Simulation summary

compound	symmetry	case	functional	remark	result
AlNi	Pm-3m	random substitution of aluminum by tungsten, Al-site fraction 6%, overall site fraction 2.8/100	LDA on PBEsol geometries	-	density of states at the Fermi level 0.43 states/(eV atom)
TiSi2	Cmcm	free-standing (110) slab, 0.8 nm thick,, 14 atomic layers, symmetric Si termination, as-cut d12 = 0.40 Å to the subsurface Si layer	PBEsol on rescaled r²SCAN geometries	-	density of states at the Fermi level 0.591 states/(eV atom)
CuAl2	I4/mcm	randomly placed interstitial B atoms, 11.9 per 100 lattice sites	r²SCAN on PBEsol geometries	the interstitials may not be on their most stable site	density of states at the Fermi level 0.26 states/(eV atom)
VSi2	P6222	free-standing 0.95 nm diameter [0001] nanowire, 36 atoms per repeat, as V12Si24	PBEsol on rescaled r²SCAN geometries	-	density of states at the Fermi level 0.697 states/(eV atom)
Pt	Fm-3m	free-standing (111) slab, 0.68 nm thick,, slab of 3 atomic layers, ordered N adlayer (7.5 atoms/nm²) on the top surface	r²SCAN on rescaled PBEsol geometries	-	DOS at EF per conductor atom 1.19 states/(eV atom)
a-Ni48Al12O40	-	liquid-quenched, initial magnetic moments all aligned	r²SCAN on PBEsol geometries	its elements have begun to separate, so it may depend on the cell's size; this functional tends to overestimate metals' moments; a learned potential made the glass	density of states at the Fermi level 0.36 states/(eV atom)
Al	Fm-3m	random substitution of aluminum by silver, 12.0 defects per 100 lattice sites	PBEsol	-	density of states at the Fermi level 0.38 states/(eV atom)
TaN	P-6m2	free-standing 1.34 nm diameter [0001] nanowire, 38 atoms per repeat, as Ta19N19	r2SCAN	a lower magnetic state may have been missed; magnetic here, unlike the bulk, perhaps spuriously	density of states at the Fermi level 0.202 states/(eV atom)
Al3Os2	I4/mmm	free-standing (110) slab, 1.76 nm thick,, 8-layer slab	PBEsol + non-self-consistent spin-orbit coupling on rescaled r²SCAN geometries	-	density of states at the Fermi level 0.659 states/(eV atom)
AlOs	Pm-3m	free-standing (111) slab, 1.82 nm thick,, 21-layer slab, Al-terminated on both sides	PBEsol + non-self-consistent spin-orbit coupling on rescaled r²SCAN geometries	-	density of states at the Fermi level 0.757 states/(eV atom)
Cu	Fm-3m	free-standing (111) slab, 1.24 nm thick,, slab of 6 atomic layers, ordered Cl adlayer (9 atoms/nm²) on the top surface	PBEsol on rescaled r²SCAN geometries	-	DOS at EF per conductor atom 0.341 states/(eV atom)
TaC	Fm-3m	free-standing (111) slab, 0.39 nm thick,, 3-layer slab, Ta-terminated on both sides	r2SCAN	-	density of states at the Fermi level 0.736 states/(eV atom)
Cu3Al	Pmmn	free-standing 0.45 nm thick (001) film, with the a axis shorter than b, 4 atomic layers, both faces Al/Cu-terminated and cut 0.77 Å above the next Cu layer	r2SCAN	-	density of states at the Fermi level 0.405 states/(eV atom)
CoSi2	Fm-3m	random substitution of cobalt by platinum, Co-site fraction 9%, overall site fraction 2.9/100	r²SCAN on PBEsol geometries	-	density of states at the Fermi level 0.28 states/(eV atom)
AlNi3	Pm-3m	random distribution of interstitial oxygen, 5.8 defects per 100 lattice sites, initialized ferromagnetically	PBEsol	any ferromagnetism of this host is weak, and may not be real	density of states at the Fermi level 0.96 states/(eV atom)
IrAl3	P6_3/mmc	suspended 0.85 nm diameter [2-1-10]-oriented nanowire, 16 atoms per unit cell, composition Al12Ir4	PBEsol on rescaled r²SCAN geometries	partly reconstructed from the ideal cut	density of states at the Fermi level 0.352 states/(eV atom)
WSi2	I4/mmm	suspended 2 nm diameter [110]-oriented nanowire, 106 atoms per unit cell, composition W36Si70	r2SCAN	-	density of states at the Fermi level 0.409 states/(eV atom)
ScAl3	Pm-3m	random substitution of scandium by argon, Sc-site fraction 23%, overall site fraction 5.8/100	LDA on PBEsol geometries	many defects may have changed form on relaxing	density of states at the Fermi level 0.35 states/(eV atom)
AlCu	C2/m	random substitution of copper by nitrogen, Cu-site fraction 12%, overall site fraction 6.0/100	PBEsol	the lattice partly rebuilt itself on relaxing	density of states at the Fermi level 0.25 states/(eV atom)
Ru2Al3	I4/mmm	free-standing 1.26 nm thick (101) film, 21 atomic layers, both faces Al-terminated and cut 0.58 Å above the next Al layer	r2SCAN	-	density of states at the Fermi level 0.286 states/(eV atom)
Ni2Si	Pnma	suspended 0.47 nm diameter [100]-oriented nanowire, 8 atoms per unit cell, composition Ni5Si3	PBEsol on rescaled r²SCAN geometries	functionals differ widely on its moments	density of states at the Fermi level 0.875 states/(eV atom)
MoSi2	I4/mmm	chemical (antisite) disorder, chemical long-range order 0.90 (1 ordered, 0 random), spin-polarized from a ferromagnetic start	PBEsol	relaxed without spin	density of states at the Fermi level 0.24 states/(eV atom); excess energy per atom over the defect-free crystal 0.156 eV per atom
IrSi	Pnma	suspended 1.33 nm diameter [010]-oriented nanowire, 32 atoms per unit cell, composition Ir16Si16	PBEsol on rescaled r²SCAN geometries	-	density of states at the Fermi level 0.568 states/(eV atom)
a-Ta60Al15N25	-	melt-quench model	r²SCAN on PBEsol geometries	a learned potential made the glass	density of states at the Fermi level 0.43 states/(eV atom)